Simulation summary

Q: What does DFT (LDA) give for wurtzite Al$_{0.75}$Sc$_{0.25}$N with Mg on 4.17% of the cation sites and O on 4.17% of the anion sites (cell and ions relaxed to zero stress, single Al$_{34}$Sc$_{12}$Mg$_2$N$_{46}$O$_2$ SQS cell) (remark: the same calculation in HSE06 missed its lab check)?
A: The computed band-gap energy (counting any defect levels) is 3.07 eV.

Task: estimate the r2SCAN+rVV10 result for vacancy-compensated, anion-doped Pca2₁ ZrO$_2$ with N on 3.12% of anion sites and 1.56% of O sites empty ((001)-oriented film, 0% biaxial strain, Zr$_{32}$O$_{61}$N$_2$ supercell) (remark: not checked against measurements).
Answer: computed band-gap energy (counting any defect levels) 3.67 eV

Q: What does DD-PBE0 on r2SCAN+rVV10 geometries give for anatase TiO$_2$ co-doped with 1 Ca on Ti and 2 F on O sites per 16 formula units (space group P-4m2, lowest-energy configuration sampled, fully relaxed at zero pressure) (remark: not checked against measurements)?
A: The computed band-gap energy is 3.68 eV.

Q: What does r2SCAN+rVV10 give for the 180° (010) wall between ferroelectric domains of Pca21 orthorhombic ZrO$_2$ (with the tetragonal pattern reversed and the polar layers in register, which is locally Pbca) (remark: not checked against measurements)?
A: The computed band-gap energy (of a single domain, on the supercell's k-mesh) is 4.41 eV, the computed band-gap energy (with the walls, on the supercell's k-mesh) is 4.35 eV, the ΔE$_v$ (relative to single domain) is -0.01 eV and the conduction band edge relative to a single domain's is -0.06 eV.

Q: What does DD-PBE0 on r2SCAN+rVV10 geometries give for AgTaO3 (space group R-3c)?
A: The computed band-gap energy is 3.23 eV.

Task: estimate the r2SCAN+rVV10 result for polar o-HfO$_2$ with 3.12% of the cations replaced by Sr and 1.56% of the O sites left vacant as compensation ((111) film, +3% biaxial strain, one Hf$_{31}$SrO$_{63}$ SQS) (remark: not checked against measurements).
Answer: computed band-gap energy (counting any defect levels) 4.22 eV

Q: What does DFT-PBEsol give for w-AlN:Sc with Sc at 20.8% of cation sites (cell and ions relaxed to zero stress, single Al$_{38}$Sc$_{10}$N$_{48}$ SQS cell) (remark: the same calculation in HSE06 missed its lab check)?
A: The computed band-gap energy (counting any defect levels) is 3.64 eV.

Q: What does HSE06 on r2SCAN+rVV10 geometries give for antipolar o-ZrO$_2$ (Pbca) with 3.12% of cation sites occupied by Ca and 6.25% by Ta (cell and ions relaxed to zero stress, single Zr$_{29}$Ta$_2$CaO$_{64}$ SQS cell) (remark: not checked against measurements)?
A: The computed band-gap energy (counting any defect levels) is 5.20 eV.

Q: What does hybrid DFT (HSE06) give for monoclinic (P21/c) HfO2 with Al on 12.5% of the cation sites and compensating vacancies on 3.12% of the O sites, with the dopants filling adjacent cation planes in turn, normal to the polar phase's c axis (stress-free, Hf28Al4O62 cell) (remark: not checked against measurements)?
A: The computed band-gap energy (counting any defect levels) is 5.94 eV.

Q: What does HSE06 on r2SCAN+rVV10 geometries give for polar orthorhombic (Pca21) Hf$_{0.5}$Zr$_{0.5}$O$_2$ with Gd on 3.12% of the cation sites and Ta on 3.12% of the cation sites (fully relaxed, one Hf$_{15}$Zr$_{15}$GdTaO$_{64}$ SQS, uniform switching through the tetragonal P4_2/nmc structure) (remark: 4f levels left out)?
A: The computed band-gap energy (at the transition state) is 5.51 eV.

Task: estimate the hybrid DFT (HSE06) result for w-Al$_{0.83}$Sc$_{0.17}$N:Gd with Gd at 12.5% of cation sites (cell and ions relaxed to zero stress, single Al$_{34}$Sc$_8$Gd$_6$N$_{48}$ SQS cell) (remark: this method missed its lab check; 4f levels left out).
Answer: computed band-gap energy (counting any defect levels) 4.31 eV

Task: estimate the DFT (r2SCAN) result for tetragonal (P42/nmc) Hf0.5Zr0.5O2 with La on 3.12% of the cation sites, Y on 3.12% of the cation sites and compensating vacancies on 1.56% of the O sites (stress-free, one quasi-random Hf15Zr15LaYO63 cell) (remark: not checked against measurements; the tetragonal cell is distorted, and is tetragonal only on average).
Answer: computed band-gap energy (counting any defect levels) 4.63 eV

Q: What does DFT (r2SCAN) give for w-GaN:Yb with Yb at 25% of cation sites (cell and ions relaxed to zero stress, single Ga$_{36}$Yb$_{12}$N$_{48}$ SQS cell) (remark: the same calculation in HSE06 missed its lab check; 4f levels left out)?
A: The computed band-gap energy (counting any defect levels) is 2.38 eV.

Task: estimate the r2SCAN+rVV10 result for tetragonal (P42/nmc) HfO2 with Ga on 12.5% of the cation sites and Nb on 12.5% of the cation sites (stress-free, one quasi-random Hf24Ga4Nb4O64 cell) (remark: not checked against measurements; the tetragonal cell is distorted, and is tetragonal only on average).
Answer: computed band-gap energy (counting any defect levels) 3.52 eV

Q: What does DFT (r2SCAN) give for O-deficient, Mg-doped monoclinic Hf$_{0.5}$Zr$_{0.5}$O$_2$ (P21/c), 3.12% of cation sites holding Mg and 1.56% of O sites empty for charge neutrality (ε$_{xx}$ = ε$_{yy}$ = -1% referred to the polar phase's (001) plane, this phase's own lowest-energy orientation, one SQS realization, Zr$_{16}$Hf$_{15}$MgO$_{63}$) (remark: not checked against measurements)?
A: The computed band-gap energy (counting any defect levels) is 4.35 eV.

Q: What does HSE06 on r2SCAN+rVV10 geometries give for wurtzite AlN with Ga on 16.7% of the cation sites (stress-free, one quasi-random Al40Ga8N48 cell, lowest unconstrained path found for polarization reversal in 48 formula units)?
A: The computed band-gap energy (at the transition state) is 4.75 eV.

Task: estimate the HSE06 on r2SCAN+rVV10 geometries result for polar orthorhombic (space group No. 29) Hf$_{0.5}$Zr$_{0.5}$O$_2$ co-substituted with Y (6.25% of cation sites) and Ga (6.25% of cation sites) plus compensating O-site vacancies (3.12% of O sites) (cell and ions relaxed to zero stress, single Hf$_{14}$Zr$_{14}$Y$_2$Ga$_2$O$_{62}$ SQS cell) (remark: not checked against measurements).
Answer: computed band-gap energy (counting any defect levels) 5.13 eV

Task: estimate the HSE06 on r2SCAN+rVV10 geometries result for Zr-doped CaTiO$_3$ perovskite (4 Zr replacing Ti per 8 f.u.) (stress-free P1 structure, one SQS configuration) (remark: not checked against measurements).
Answer: computed band-gap energy 4.61 eV

Q: What does r2SCAN+rVV10 give for monoclinic (P21/c) ZrO2 with Y on 6.25% of the cation sites and Nb on 6.25% of the cation sites (clamped to the polar phase's (001) plane at +2% biaxial strain, in its own lowest orientation, one quasi-random Zr28Y2Nb2O64 cell) (remark: not checked against measurements)?
A: The computed band-gap energy (counting any defect levels) is 3.49 eV.

Task: estimate the DFT (LDA) result for tetragonal (P42/nmc) HfO2 with La on 6.25% of the cation sites, Y on 6.25% of the cation sites and compensating vacancies on 3.12% of the O sites (stress-free, one quasi-random Hf28La2Y2O62 cell) (remark: not checked against measurements; the tetragonal cell is distorted, and is tetragonal only on average).
Answer: computed band-gap energy (counting any defect levels) 4.23 eV

Task: estimate the HSE06 on r2SCAN+rVV10 geometries result for a bilayer of α-In2Se3-type Ga2Se3 (fourfold side down) in AbBcA CbBaC stacking (sites lettered from the bottom, anions in capitals) (remark: not checked against measurements).
Answer: computed band-gap energy 0.57 eV

Task: estimate the HSE06 on r2SCAN+rVV10 geometries result for layered hexagonal AlN alloyed with Sc (8.33% of the cation sublattice), flat layers imposed (epitaxially strained to the (0001) plane of the wurtzite phase at +1% biaxial strain, single Al$_{44}$Sc$_4$N$_{48}$ SQS) (remark: this method missed its lab check).
Answer: computed band-gap energy (counting any defect levels) 3.87 eV

Task: estimate the HSE06 on r2SCAN+rVV10 geometries result for wurtzite AlN co-doped with B (8.33% of cation sites) and Lu (8.33% of cation sites) (zero stress, single Al$_{40}$B$_4$Lu$_4$N$_{48}$ SQS, homogeneous polarization switching via the nonpolar h-BN-like phase).
Answer: computed band-gap energy (at the transition state) 3.85 eV

Task: estimate the DFT (LDA) result for neodymium aluminum oxide perovskite (space group R-3c) (remark: this method missed its lab check; functionals give different space groups; 4f levels left out).
Answer: computed band-gap energy 4.26 eV

Task: estimate the DD-PBE0 on r2SCAN+rVV10 geometries result for orthorhombic CaHfO3 (space group Pnma).
Answer: computed band-gap energy 6.69 eV

Task: estimate the HSE06 on r2SCAN+rVV10 geometries result for monoclinic (P21/c) HfO2 with Fe on 12.5% of the cation sites and compensating vacancies on 3.12% of the O sites (stress-free, one quasi-random Hf28Fe4O62 cell) (remark: not checked against measurements).
Answer: computed band-gap energy (counting any defect levels) 3.70 eV

Task: estimate the HSE06 on r2SCAN+rVV10 geometries result for polar orthorhombic (Pca21) HfO2 with Ba on 3.12% of the cation sites and compensating vacancies on 1.56% of the O sites (clamped to the polar phase's (001) plane at -1% biaxial strain, in its own lowest orientation, one quasi-random Hf31BaO63 cell) (remark: not checked against measurements).
Answer: computed band-gap energy (counting any defect levels) 5.63 eV

Task: estimate the HSE06 on r2SCAN+rVV10 geometries result for polar orthorhombic (Pca21) Hf0.5Zr0.5O2 with Sb on 6.25% of the cation sites and compensating vacancies on 1.56% of the O sites (stress-free, one quasi-random Hf15Zr15Sb2O63 cell, uniform polarization reversal with the polar and spacer layers swapping roles) (remark: another path to the same state is lower).
Answer: computed band-gap energy (at the transition state) 3.17 eV

Task: estimate the HSE06 on r2SCAN+rVV10 geometries result for polar o-Hf$_{0.5}$Zr$_{0.5}$O$_2$ with 6.25% of the cations replaced by Ce ((111) layer under equibiaxial strain of +1%, one Hf$_{15}$Zr$_{15}$Ce$_2$O$_{64}$ special quasi-random cell, domain-wall-free switching with interchange of spacer and polar sublayers) (remark: another path to the same state is lower).
Answer: computed band-gap energy (at the transition state) 4.09 eV

Task: estimate the HSE06 on r2SCAN+rVV10 geometries result for the ilmenite phase of BaCeO$_3$ (R-3, cell relaxed at zero pressure) (remark: not checked against measurements; the ilmenite-type cell's phonons weren't tested).
Answer: computed band-gap energy 4.19 eV

Q: What does HSE06 on r2SCAN+rVV10 geometries give for the 180° domain wall on (31-40) in wurtzite SiC (an IDB* with a kink every 3½ cells, whose step moves those kinks, at +4% biaxial strain across the polar axis) (remark: not checked against measurements; small changes of the gap are unreliable)?
A: The computed band-gap energy (of a single domain, on the supercell's k-mesh) is 3.13 eV, the computed band-gap energy (with the walls, on the supercell's k-mesh) is 3.04 eV, the ΔE$_v$ (relative to single domain) is 0.09 eV and the conduction band edge relative to a single domain's is 0.00 eV.

Q: What does DFT-PBEsol give for HfO$_2$ with the monoclinic P21/c structure and 6.25% cationic substitution by Sn (ε$_{xx}$ = ε$_{yy}$ = 0% referred to the polar phase's (111) plane, this phase's own lowest-energy orientation, one SQS realization, Hf$_{30}$Sn$_2$O$_{64}$) (remark: not checked against measurements)?
A: The computed band-gap energy (counting any defect levels) is 3.92 eV.